Calculated properties

Within hybrid DFT (HSE06), a (100) slab of La₂O₅Sn (space group #55) (9.8 Å thick) is found to have an ionisation energy of 6.69 eV.
Within DFT (r2SCAN), As₂Au₂Cs₃Na (space group #6) is found to have a conduction-band effective mass of 0.45 mₑ.